First-principles data

With r2SCAN+rVV10, we obtain for ClOSb in C2/c a volumetric mass density of 4.37 g/cm^3 and an atomization energy per atom of 3.63 eV/atom. When ClOSb (P21/c) is measured, the density is 4.36 g/cm³ (single crystal, X-ray density from cell, X-ray diffraction).

Calculations on BrGaSe in Pca2₁ with r2SCAN yield an electron effective mass of 0.37 m₀.

Calculations on Ac₃Al₂S₇ in P6₃ with r2SCAN yield a total magnetic moment per atom of 0.00 μB/atom.

Calculations on C₂OTi₃ in P6₃/mmc with isotropic Eliashberg theory in PBEsol yield a superconducting critical temperature Tc from the isotropic Eliashberg equations of 0.0 K.

Calculations on Ba₂CaO₆U in P2₁/c (temperature: 300) with r2SCAN yield a r2SCAN BTE 4ph share of heat-carrying phonon scattering at T = 300 K of 21 % and a cutoff MFP giving half of the total lattice thermal conductivity at 300 K by the BTE with the r2SCAN meta-GGA of 13.5 nm.

Calculations on NaO₉Re₃ in P-3m1 with r2SCAN yield a minimum over directions of the r2SCAN phonon-limited resistivity ρ at 300 K of 6.06 uOhm cm.

With r2SCAN, we obtain for H₅Na₅O₄ in C2 a computed band gap of 4.40 eV.

With r2SCAN+rVV10, we obtain for Ba₃P₄ in Fdd2 an electron DOS mass of 0.87 m₀, an electron effective mass in the lightest direction of 0.59 m₀, an electron effective mass in the heaviest direction of 1.17 m₀, a CB to CB+1 separation ΔE at the CBM k-point of 0.26 eV, a hole DOS mass of 0.91 m₀ and a mh* along the lightest direction of 0.86 m₀.

Calculations on Ca3Ta4O12F2 in R-3m with HSE06 yield a clamped-ion dielectric permittivity ε(∞) of 3.85, a lowest optical phonon frequency ω_opt(Γ) of -18 cm^-1 and a max. Gamma-point phonon frequency (incl. LO/TO splitting) of 923 cm^-1.

With PBEsol, we obtain for MgZnGa in Imm2 a V/N of 17.2 A^3/atom.

Calculations on SiOTe in Cmc21 with derived from perturbation theory for the dielectric response (r2SCAN) yield an in-plane birefringence of 0.786.

Calculations on BK₃P₂ in C2/c with HSE06 yield a computed minimum vertical gap between the valence and conduction bands of 2.59 eV.